* NbCo3 (R-3m), (0001) surface, 20.5 Å film: PBEsol specific surface energy 2.9 J m-2
* SnSi$_{6}$Ge$_{5}$ (P1): LDA (remark: doubtful: it includes the strain energy of another functional's geometry) formation energy referenced to the P21 phases of SiGe and SnSi 12.09 meV atom⁻¹
* LaTa2Ru3 (P4/mmm), (110) surface, 8.9 Å film: PET-OMAD-S (machine-learned potential) specific surface energy 1.9 J m-2
* VSnS$_{2}$Se$_{2}$ (P$\bar{3}$m1), substitutional indium impurity at the tin site, 1-in-4 replacement: r²SCAN+D3(BJ) DOS within ~0.4 eV of E$_{F}$ 0.473 states/eV per atom, spin polarisation near the Fermi level 52.93 %, total magnetic moment per cell 3.611 Bohr magnetons, maximum atom-resolved spin moment 1.332 Bohr magnetons